rev-vdW-DF2 gives an ordered monolayer of the aminosilane C8H21NSi (O-H* + R-SiMe2(NMe2) → O-SiMe2R* + HNMe2, R = butyl) on OH-terminated α-Al<sub>2</sub>O<sub>3</sub>(0001) with a bridging OH density of 15.3 nm⁻² (areal density 3.41 nm⁻², 2-molecule supercell) (remark: this kind of calculation missed its lab check; such changes were mostly too negative) a coating-induced work function change Δφ from the vacuum level shift under flat-band conditions of 0.42 eV.
r2SCAN predicts that a boron substitutional paired with manganese in an interstitial position (B<sub>Si</sub>–Mn<sub>i</sub>) in c-silicon (charge +1, C3v symmetry, local vibrational mode: the only one) has a fraction of the mode's kinetic energy localized on the defect's B atom of 0.88, a mode KE fraction on one Si (2.10 Å from defect B) of 0.09 and an angle between ⟨111⟩ and the displacement of the defect B atom of 1 deg.
rev-vdW-DF2 predicts that the elementary step *BF → *B + *F on Ir(211) (remark: the barrier may be too low, as DFT didn't follow the whole path) has a transition-state B–F bond length for the bond being broken of 2.38 Å, a magnitude of the TS imaginary frequency with the slab atoms held fixed of 99 cm-1, a q<sub>Bader</sub>(ads) at the TS of -0.27 e and a ZPE correction to E<sub>a</sub>,fwd of -0.03 eV.
PBE0-D3(BJ)//ωB97X-D3(BJ) gives the gas-phase ion-pair formation e⁻ + PhOMe → C7H7O⁺ (SMILES [CH2]Oc1ccccc1) + H⁻ + e⁻ (parent molecule: anisole) (remark: not checked against measurements) a thermodynamic threshold energy at 0 K of 10.37 eV.